Compound & System & Method & Remark & end-of-run kinetic energy of the non-escaping atoms at t = 323 fs [eV] & Final ΔE$_{pot}$ (t = 323 fs) [eV] & Cumulative energy removed by heat-bath damping at the end of the run (t = 323 fs) [eV] \\
\hline
reconstructed a-SiO$_2$ surface with F & one impact of a neutral 50 eV Ar atom, incident at 30° from the normal, on a line that passes 1.22 Å from F at the top and 0.88 Å from O 3.1 Å below the top, slab at 0 K & r²SCAN molecular dynamics & one trajectory, not a mean; a learned potential made the glass & 13.32 & 13.86 & 19.33 \\